Calculated properties

| compound | system | method | remark | result |
|---|---|---|---|---|
| ferroelectric LiNbO3 | Ag_i | HSE06 | the guest may have taken a host atom's site; this charge state isn't settled | shortest Ag–O bond length, q = +3 2.14 Å; shortest Ag–O bond length, q = +2 2.10 Å; shortest Ag–O bond length, q = +1 2.19 Å; shortest Ag–O bond length, q = 0 2.19 Å; shortest Ag–O bond length, q = -1 2.19 Å |
| tetragonal perovskite PbTiO3 | Ag_i | DD-RSH-CAM | - | shortest Ag–O bond length, q = +3 1.94 Å; shortest Ag–O bond length, q = +1 2.32 Å |